{"compound": "Ge at the Cu(111)/TaN(0001) coincidence interface with N-terminated WC-type TaN", "system": "one solute atom per 0.66 nm², with TaN strained -0.6% and -0.6% to fit a 4:3 surface-cell match at 30° rotation", "method": "DFT-r2SCAN", "remark": "not checked against measurements; an idealized interface, with no sites tried inside the TaN", "segregation energy from a substitutional site in bulk Cu (negative if bound) (most stable site) [eV]": -0.02}